Crystal & Space group & System & Method & Average distance between the defect Na atom and 3 neighboring O atoms [angstrom] \\
\hline
wurtzite ZnO & P63mc & Na on Zn's site next to a vacancy of O, charge +1, C1 but nearly Cs symmetry & HSE06 at r2SCAN's lattice & 2.167 \\